DFT results

r2SCAN+U shifted to the HSE06 gap gives scandium uranium oxide (ScU3O10) in P-1 a computed onset above band gap of 0.01 eV, an onset of direct absorption at 10 per μm of 4.25 eV, a direct absorption at 589 nm of 0.00 per μm and an efficiency of an ideal solar cell 0.5 μm thick by direct absorption of 2.4 %.